DFT results

OFR2 gives a (010) slab of monoclinic HgZn$_2$Se$_3$ (space group Cc) (18.5 Å thick layer) an ionization potential of 5.53 eV.
SevenNet-l3i5 (machine-learned potential) predicts that neutral oxygen in an interstitial position in rhombohedral Au (space group R$\bar{3}$m) (27-atom cell, μ$_i$ = μ$_i$(pure element)) (remark: doubtful: it includes the strain energy of another functional's geometry) has an energy of formation of 1.52 eV.
MACE-MPA-0 (machine-learned potential) gives Cl substituting for Se (next to 3 Pd) in PtPd2Te4Se2 (space group Cm) (1 in 6) an energy of substitution of -0.21 eV.
DFT-HSE06 gives a (010) slab of orthorhombic Ba$_2$PtSi (space group Amm2) (7.5 Å thick layer) (remark: doubtful: it includes the strain energy of another functional's geometry) a γ$_{surf}$ of 0.72 J/m2.
r2SCAN+D3(BJ) gives HfPt4S2Se8 (space group P-3m1) an a-axis length of 3.688 Å and a c of 27.39 Å.
rVV10 predicts that monoclinic NiCuS$_4$ (space group C2/c) has a ΔE$_f$ of -0.25 eV/atom.
SevenNet-0 (machine-learned potential) gives tetragonal Ni$_4$ZnAl$_3$ (space group P4/mmm) a volume per atom of 12.1 Å^3/atom.
DFT-HSE06 gives RaSrCdSb2 (space group Cmc21) an a-axis length of 4.887 Å, a b of 19.09 Å, a c of 7.880 Å, a volumetric mass density of 6.048 g/cm^3, a mean nearest-neighbour distance of 3.141 Å and a smallest interatomic separation of 2.908 Å.
DFT-r2SCAN gives a nickel dopant on a cobalt site (site 2 of 2) in orthorhombic LaYCo$_4$ (space group Pmmm) (sublattice concentration 1/16) (remark: doubtful) an energy of substitution of -0.28 eV.
vdW-DF3-opt2 gives cubic Ba$_4$Cu$_3$O$_6$Se (space group Im$\bar{3}$m) a density of states within about 0.4 eV of the Fermi energy of 0.166 states/eV per atom.
PET-OMat-S (machine-learned potential) gives B substituting for Si (site 3 of 4) in HfSi2C3 (space group P3m1) (1 in 16) an energy of substitution of 2.75 eV.
DFT-HSE06 predicts that a silicon dopant on an indium site in cubic Sc$_6$In$_2$O (space group Fm$\bar{3}$m) (sublattice concentration 1/8) has a density of states within about 0.4 eV of the Fermi energy of 0.812 states/eV per atom.
DFT-PBEsol predicts that hexagonal TiSiO$_4$ (space group P6$_3$mc) has a ΔE$_f$ of -2.96 eV/atom.
DFT-HSE06 predicts that a 2D form of trigonal Sn$_2$NiF$_6$ (space group P$\bar{3}$) (number of layers: 1) has a total magnetic moment per atom of 0.22 Bohr magnetons per atom.
DFT-PBEsol predicts that tetragonal BaAgPb$_6$ (space group P4/mmm) has a volume per atom of 32.5 Å^3/atom.
DFT-r2SCAN gives a (001) slab of orthorhombic TaPd$_3$ (space group Pmmn) (14.5 Å thick layer) a density of states within about 0.2 eV of the Fermi energy of 0.499 states/eV per atom.
PET-OMat-S (machine-learned potential) predicts that a neutral yttrium-on-indium antisite in tetragonal Y$_3$Sc$_2$InN$_6$ (space group P4mm) (48-atom cell, μ$_i$ = μ$_i$(pure element)) has an energy of formation of -4.15 eV.
DFT (LDA) gives a (001) slab of monoclinic Ca$_4$IrPt (space group C2/c) (10.5 Å thick layer) a vacuum work function of 1.89 eV.
MACE-MPA-0 (machine-learned potential) gives rhombohedral SrMg$_2$Ag$_2$Sn$_2$ (space group R$\bar{3}$m) (remark: without LO-TO splitting) a maximum zone-center phonon frequency (no LO-TO splitting) of 214 cm^-1.
DFT-PBEsol gives a (110) slab of tetragonal Hf$_3$Mn$_2$Ir (space group P4/mmm) (8.9 Å thick layer) a mean nearest-neighbour distance of 2.672 Å, a slab thickness between the outermost nuclei of 6.914 Å and a smallest interatomic separation of 2.624 Å.
DFT-r2SCAN gives a silicon dopant on a tin site in orthorhombic SrSnO$_3$ (space group Cmcm) (sublattice concentration 1/6) an a-axis length of 3.136 Å, a b of 10.72 Å, a c of 7.600 Å, a doped-site bond distance d$_{avg}$, averaged over the 6 nearest neighbours of 1.874 Å and an atomic volume change ΔΩ/Ω$_0$ of -3.508 %.
MACE-MPA-0 (machine-learned potential) gives a sulfur dopant on an oxygen site (4-fold site) in rhombohedral Y$_6$UO$_{12}$ (space group R$\bar{3}$) (sublattice concentration 1/24) an energy of substitution of 4.09 eV.
SOGGA gives monoclinic Cu$_3$In (space group C2/m) a density of states within about 0.4 eV of the Fermi energy of 0.286 states/eV per atom.
DFT-r2SCAN gives a neutral vacancy on the platinum sublattice in orthorhombic Co$_2$Pt (space group Pnma) (24-atom supercell, Co-rich conditions) an energy of formation of 1.68 eV.
PBE0 predicts that monoclinic Rb$_4$AuICl$_2$ (space group P2/m) has a calculated largest energy gap near the Fermi level of 4.494 eV and a calculated ε(lowest unoccupied) − ε(highest occupied) of 4.494 eV.
optPBE-vdW predicts that a neutral vacancy on the iron sublattice (next to 4 Fe, 7 Ni and 1 Pt) in orthorhombic Fe$_6$PtNi$_5$ (space group Cmmm) (36-atom cell, μ$_i$ = μ$_i$(pure element)) (remark: doubtful: it includes the strain energy of another functional's geometry) has an energy of formation of 1.64 eV.
DFT-HSE06 predicts that a (100) slab of tetragonal Sc$_4$CS$_3$ (space group I4/mmm) (10.1 Å thick layer) has a density of states within about 0.2 eV of the Fermi energy of 0.273 states/eV per atom.
DFT-r2SCAN gives a (100) slab of orthorhombic SrCo$_2$GeN (space group Cmcm) (7.8 Å thick layer) a mean nearest-neighbour distance of 2.035 Å, a slab thickness between the outermost nuclei of 6.104 Å and a smallest interatomic separation of 1.670 Å.
DFT-HSE06 predicts that a zirconium dopant on a niobium site (7-fold site) in orthorhombic Nb$_2$B$_3$ (space group Cmcm) (dopant: Zr, 25%) has a density of states within about 0.4 eV of the Fermi energy of 0.224 states/eV per atom.
r2SCAN+D3(BJ) predicts that a (10$\bar{1}$0) slab of hexagonal AuRhO$_2$ (space group P6$_3$/mmc) (8.0 Å thick layer) has an ionization potential of 4.94 eV.
DFT-HSE06 gives a neutral S vacancy (site 4 of 8) in Cd3Hg4ZnS8 (space group Pm) (32-atom cell, from the pure elements) (remark: doubtful: it includes the strain energy of another functional's geometry) an energy of formation of 1.74 eV.
DFT-HSE06 gives a neutral vacancy on the molybdenum sublattice in tetragonal Mg$_2$MoPd$_9$ (space group P4/mmm) (48-atom cell, μ$_i$ = μ$_i$(pure element)) (remark: doubtful: it includes the strain energy of another functional's geometry) an energy of formation of 1.34 eV.